Calculated properties

[HSE] RbPbCl3 (rubidium lead trichloride) in R-3: formation energy = -1.57 eV/atom
[GGA-PBEsol] In2Ga3As2Bi3 in Imm2: volume = 30.2 Å³/atom
[r²SCAN] MoCo7 in P-6m2 (remark: doubtful): longitudinal speed of sound in a polycrystal = 5.798 km/s, transverse speed of sound in a polycrystal = 2.978 km/s, elastic Debye temperature = 444.8 K
[vdW-DF] Cr2ZnC in R-3m: volume = 11.6 Å³/atom
[BEEF-vdW] Co3CuO in Pm-3m: magnetic moment = 0.79 μB/atom
[HISS] GdMoO4 in I4_1/amd: largest spin moment on one atom = 6.885 μB
[HSE] Ba2Al2O5 in P4/mmm: calculated smallest direct gap = 2.693 eV
[OFR2] NaLiSnF6 in P312: volume = 12.0 Å³/atom
[r²SCAN] LaZnAl2Sn in I4mm: density of states within about 0.2 eV of the Fermi level = 0.514 states/eV per atom
[rev-vdW-DF2] Sc2STe2 in R-3m, (0001) biaxial strain, ε = +0.8%: volume = 25.6 Å³/atom
[optB88-vdW] WMoS3Te, two-dimensional structure (remark: doubtful): ionization potential = 6.07 eV
[PBEsol+DMFT] RuAl5 in P-3m1: largest lasting moment of a d shell in the paramagnet = 0.114 μB, largest instantaneous moment of a d shell = 1.442 μB, mass enhancement of the quasiparticles = 1.072